Task: estimate the binary-encounter-Bethe (BEB) theory on G0W0 levels//ωB97X-D3(BJ) result for gaseous Si(NMe2)2(OMe) (name: bis(dimethylamido)(methoxo)silicon) (remark: not checked against measurements).
Answer: rate coefficient for ionization by electron impact (Maxwell–Boltzmann distribution, k_BT_e = 2 eV) 1e-15 m³/s, rate coefficient for ionization by electron impact (Maxwell–Boltzmann distribution, k_BT_e = 3 eV) 6.5e-15 m³/s, rate coefficient for ionization by electron impact (Maxwell–Boltzmann distribution, k_BT_e = 5 eV) 3.7e-14 m³/s and rate coefficient for ionization by electron impact (Maxwell–Boltzmann distribution, k_BT_e = 10 eV) 1.8e-13 m³/s

Q: What does binary-encounter-Bethe (BEB) theory on G0W0 levels//ωB97X-D3(BJ) give for gaseous BMe3 (name: trimethylborane) (remark: not checked against measurements)?
A: The rate coefficient for ionization by electron impact (Maxwell–Boltzmann distribution, k_BT_e = 2 eV) is 1.7e-16 m³/s, the rate coefficient for ionization by electron impact (Maxwell–Boltzmann distribution, k_BT_e = 3 eV) is 1.8e-15 m³/s, the rate coefficient for ionization by electron impact (Maxwell–Boltzmann distribution, k_BT_e = 5 eV) is 1.4e-14 m³/s and the rate coefficient for ionization by electron impact (Maxwell–Boltzmann distribution, k_BT_e = 10 eV) is 7.8e-14 m³/s.

Task: estimate the binary-encounter-Bethe (BEB) theory on G0W0 levels//ωB97X-D3(BJ) result for gaseous GaMe3 (name: trimethylgallium (TMGa)) (remark: not checked against measurements).
Answer: rate coefficient for ionization by electron impact (Maxwell–Boltzmann distribution, k_BT_e = 2 eV) 3.2e-16 m³/s, rate coefficient for ionization by electron impact (Maxwell–Boltzmann distribution, k_BT_e = 3 eV) 2.6e-15 m³/s, rate coefficient for ionization by electron impact (Maxwell–Boltzmann distribution, k_BT_e = 5 eV) 1.8e-14 m³/s and rate coefficient for ionization by electron impact (Maxwell–Boltzmann distribution, k_BT_e = 10 eV) 9.2e-14 m³/s

Task: estimate the binary-encounter-Bethe (BEB) theory on G0W0 levels//ωB97X-D3(BJ) result for gaseous NbCl5(CO) (name: carbonylpentachloroniobium) (remark: not checked against measurements).
Answer: rate coefficient for ionization by electron impact (Maxwell–Boltzmann distribution, k_BT_e = 2 eV) 4.3e-16 m³/s, rate coefficient for ionization by electron impact (Maxwell–Boltzmann distribution, k_BT_e = 3 eV) 4.2e-15 m³/s, rate coefficient for ionization by electron impact (Maxwell–Boltzmann distribution, k_BT_e = 5 eV) 3.1e-14 m³/s and rate coefficient for ionization by electron impact (Maxwell–Boltzmann distribution, k_BT_e = 10 eV) 1.7e-13 m³/s